## gaseous YEt2(OH)⁺, doublet, rearranged, cation of: diethyl(hydroxo)yttrium
ωB97X-D3(BJ) results
stockholder (Hirshfeld) charge on Y: 0.92 e
Hirshfeld Nα − Nβ for the Y atom: 0.12